{"compound": "U2Ir2In", "space_group": "#127", "method": "r2SCAN meta-GGA", "nearest neighbours (U–Ir) [Å]": 2.78, "nearest neighbours (Ir–In) [Å]": 2.97}
{"compound": "ZrV3C", "space_group": "#62", "method": "r2SCAN meta-GGA", "nearest neighbours (V–C) [Å]": 2.18, "nearest neighbours (Zr–C) [Å]": 2.48}
{"compound": "Ba4Pd4Si3", "space_group": "#15", "method": "r2SCAN meta-GGA", "nearest neighbours (Pd–Si) [Å]": 2.38, "nearest neighbours (Ba–Pd) [Å]": 3.12}
{"compound": "Ba6Pt2Ag", "space_group": "#146", "method": "r2SCAN meta-GGA", "nearest neighbours (Ba–Pt) [Å]": 3.14, "nearest neighbours (Ba–Ag) [Å]": 3.36}
{"compound": "ScPdIn", "space_group": "#189", "method": "r2SCAN meta-GGA", "nearest neighbours (Pd–In) [Å]": 2.71, "nearest neighbours (Sc–Pd) [Å]": 2.91}
{"compound": "Ca6GaSi2", "space_group": "Immm", "method": "r2SCAN meta-GGA", "nearest neighbours (Si–Si) [Å]": 2.41, "nearest neighbours (Ca–Si) [Å]": 3.01, "nearest neighbours (Ca–Ga) [Å]": 3.23}
{"compound": "lanthanum diselenide", "space_group": "#139", "method": "r2SCAN+rVV10", "nearest neighbours (Se–Se) [Å]": 2.98, "nearest neighbours (La–Se) [Å]": 3.08}
{"compound": "Fe4Pd5Au", "space_group": "#123", "method": "r2SCAN meta-GGA", "nearest neighbours (Fe–Pd) [Å]": 2.63, "nearest neighbours (Au–Au) [Å]": 2.74}
{"compound": "Sr2ZnRuO5", "space_group": "#36", "method": "r2SCAN meta-GGA", "nearest neighbours (Zn–O) [Å]": 1.88, "nearest neighbours (Ru–O) [Å]": 1.91, "nearest neighbours (Sr–O) [Å]": 2.46}
{"compound": "DyTmO2(CN2)", "space_group": "#156", "method": "r2SCAN meta-GGA", "nearest neighbours (C–N) [Å]": 1.23, "nearest neighbours (Tm–O) [Å]": 2.19, "nearest neighbours (Dy–O) [Å]": 2.21}
{"compound": "ZrTi2N3", "space_group": "#71", "method": "r2SCAN meta-GGA", "nearest neighbours (Ti–N) [Å]": 2.10, "nearest neighbours (Zr–N) [Å]": 2.19}
{"compound": "Zr3NbCu2", "space_group": "P4/mmm", "method": "r2SCAN meta-GGA", "nearest neighbours (Zr–Cu) [Å]": 2.83, "nearest neighbours (Zr–Nb) [Å]": 2.94}
{"compound": "Li4Dy3ScS8", "space_group": "R-3m", "method": "r2SCAN meta-GGA", "nearest neighbours (Sc–S) [Å]": 2.63, "nearest neighbours (Li–S) [Å]": 2.69, "nearest neighbours (Dy–S) [Å]": 2.71}
{"compound": "Hg2NpBr4", "space_group": "#2", "method": "r2SCAN+U", "nearest neighbours (Hg–Hg) [Å]": 2.81, "nearest neighbours (Hg–Br) [Å]": 2.90, "nearest neighbours (Np–Br) [Å]": 2.93}
{"compound": "PuVO5", "space_group": "#15", "method": "r2SCAN+U", "nearest neighbours (V–O) [Å]": 1.71, "nearest neighbours (Pu–O) [Å]": 2.05}
{"compound": "YAuS2", "space_group": "#194", "method": "r2SCAN+rVV10", "nearest neighbours (Au–S) [Å]": 2.28, "nearest neighbours (Y–S) [Å]": 2.73}
{"compound": "RhZnAl3", "space_group": "#14", "method": "r2SCAN meta-GGA", "nearest neighbours (Zn–Al) [Å]": 2.45, "nearest neighbours (Rh–Al) [Å]": 2.51}
{"compound": "Ba2Au4Ga3Sb", "space_group": "#115", "method": "r2SCAN meta-GGA", "nearest neighbours (Au–Ga) [Å]": 2.59, "nearest neighbours (Au–Sb) [Å]": 2.82, "nearest neighbours (Ba–Au) [Å]": 3.51}
{"compound": "La2Pd4P3", "space_group": "#119", "method": "r2SCAN meta-GGA", "nearest neighbours (Pd–P) [Å]": 2.34, "nearest neighbours (La–P) [Å]": 3.14}
{"compound": "Sc2Pt2In", "space_group": "#127", "method": "r2SCAN meta-GGA", "nearest neighbours (Sc–Pt) [Å]": 2.73, "nearest neighbours (Pt–In) [Å]": 2.95}
{"compound": "CuAu5Bi4", "space_group": "I4", "method": "r2SCAN meta-GGA", "nearest neighbours (Cu–Au) [Å]": 2.65, "nearest neighbours (Au–Bi) [Å]": 2.93}
{"compound": "Bi2CoAlO6", "space_group": "#146", "method": "r2SCAN+U", "nearest neighbours (Al–O) [Å]": 1.88, "nearest neighbours (Co–O) [Å]": 1.92, "nearest neighbours (Bi–O) [Å]": 2.31}
{"compound": "Mg4Ni", "space_group": "#72", "method": "r2SCAN meta-GGA", "nearest neighbours (Mg–Ni) [Å]": 2.57}
{"compound": "V2RhIr", "space_group": "#65", "method": "r2SCAN meta-GGA", "nearest neighbours (V–Ir) [Å]": 2.65, "nearest neighbours (V–Rh) [Å]": 2.65}
{"compound": "CrCoAlB2", "space_group": "Amm2", "method": "r2SCAN meta-GGA", "nearest neighbours (B–B) [Å]": 1.74, "nearest neighbours (Co–B) [Å]": 2.14, "nearest neighbours (Cr–B) [Å]": 2.15, "nearest neighbours (Al–B) [Å]": 2.23}
{"compound": "Y3Rh5B2", "space_group": "#127", "method": "r2SCAN meta-GGA", "nearest neighbours (Rh–B) [Å]": 2.22, "nearest neighbours (Y–B) [Å]": 2.85, "nearest neighbours (Y–Rh) [Å]": 2.88}
{"compound": "CsCdInAs2", "space_group": "#12", "method": "r2SCAN+rVV10", "nearest neighbours (In–As) [Å]": 2.64, "nearest neighbours (Cd–As) [Å]": 2.67, "nearest neighbours (Cs–As) [Å]": 3.65}
{"compound": "Ta5W4", "space_group": "#139", "method": "r2SCAN meta-GGA", "nearest neighbours (W–W) [Å]": 2.75, "nearest neighbours (Ta–W) [Å]": 2.77}
{"compound": "Hf2SnN MAX phase", "space_group": "P63/mmc", "method": "r2SCAN meta-GGA", "nearest neighbours (Hf–N) [Å]": 2.26, "nearest neighbours (Hf–Sn) [Å]": 3.03}
{"compound": "WCoPt", "space_group": "#44", "method": "r2SCAN meta-GGA", "nearest neighbours (W–Co) [Å]": 2.62, "nearest neighbours (W–Pt) [Å]": 2.65}
{"compound": "Rb2LiVO4", "space_group": "#36", "method": "r2SCAN meta-GGA", "nearest neighbours (V–O) [Å]": 1.71, "nearest neighbours (Li–O) [Å]": 1.88, "nearest neighbours (Rb–O) [Å]": 2.86}
{"compound": "RbTlZrBr6", "space_group": "#163", "method": "r2SCAN+rVV10", "nearest neighbours (Zr–Br) [Å]": 2.63, "nearest neighbours (Tl–Br) [Å]": 3.28, "nearest neighbours (Rb–Br) [Å]": 3.37}